Computed values

We ran rev-vdW-DF2//r2SCAN+rVV10 on H2 adsorbed on a full inhibitor layer of acetylacetone (enol) (bound by Hacac + OH* → C5H7O2* + H2O; 3.3 per nm²) on a-HfO2 (6.7 OH/nm²) (slab cell with a surface area of 1.19 nm²) (remark: r2SCAN+rVV10 missed its lab check on layers' densities and losses; one patch of a glass that a learned potential made) and found that its molecular adsorption energy (negative if bound) is -0.12 eV. When tricarbonyl(trimethylenemethane)ruthenium adsorbed on a full inhibitor layer of CF3COOH (bound by CF3COOH + OH* → C2O2F3* + H2O; 3.4 per nm²), less one molecule per cell, on a-SiO2 (4.1 OH/nm²) (slab cell with a surface area of 1.45 nm²) is calculated with ωB97M-V//r2SCAN+rVV10 (remark: not checked against measurements; one patch of a glass that a learned potential made; the slab has a lower form), the molecular adsorption energy (negative if bound) is -0.67 eV. When HfCl4 adsorbed on a full inhibitor layer of hexafluoroacetylacetone (enol) (bound by Hhfac → C5HO2F6* + ½ H2; 2.0 per nm²), less one molecule per cell, on bare W(110) surface (slab cell with a surface area of 1.48 nm²) is calculated with optB88-vdW//r2SCAN+rVV10 (remark: not checked against measurements), the molecular adsorption energy (negative if bound) is -2.05 eV. When tetrakis(dimethylamido)hafnium adsorbed on a full inhibitor layer of 2,2,6,6-tetramethyl-3,5-heptanedione (enol) (bound by Hthd + NH2* → C11H19O2* + NH3; 1.7 per nm²) on a-Si3N4 with 4.3 NH2/nm² and 4.3 NH/nm² (slab cell with a surface area of 1.16 nm²) is calculated with optB88-vdW//r2SCAN+rVV10 (remark: not checked against measurements; one patch of a glass that a learned potential made; the slab has a lower form), the molecular adsorption energy (negative if bound) is -0.93 eV. We ran optB88-vdW//r2SCAN+rVV10 on Mo(CO)6 adsorbed on a full inhibitor layer of hexanethiol (bound by HexSH + OH* → C6H13S* + H2O; 4.5 per nm²) on a-Al2O3 (7.2 OH/nm²) (slab cell with a surface area of 1.11 nm²) (remark: not checked against measurements; one patch of a glass that a learned potential made; the slab has a lower form) and found that its molecular adsorption energy (negative if bound) is -0.63 eV. When (1-ethyl-1,4-cyclohexadiene)(ethylbenzene)ruthenium adsorbed on a full inhibitor layer of aniline (bound by aniline → C6H6N* + ½ H2; 1.9 per nm²), less one molecule per cell, on bare Ru(0001) surface (slab cell with a surface area of 1.57 nm²) is calculated with optB88-vdW//r2SCAN+rVV10 (remark: not checked against measurements), the molecular adsorption energy (negative if bound) is -2.60 eV. We ran RPBE//r2SCAN+rVV10 on trichloro(propyl)silane adsorbed on bare TiN(100) slab (slab cell with a surface area of 1.16 nm²) (remark: not checked against measurements) and found that its molecular adsorption energy (negative if bound) is 0.11 eV. We ran rev-vdW-DF2//r2SCAN+rVV10 on tetrakis(dimethylamido)molybdenum adsorbed on amorphous TiO2 with 4.1 OH per nm² (1.46 nm² cell) (remark: not checked against measurements; an electron probably moves on adsorption; one patch of a glass that a learned potential made) and found that its molecular adsorption energy (negative if bound) is -1.96 eV.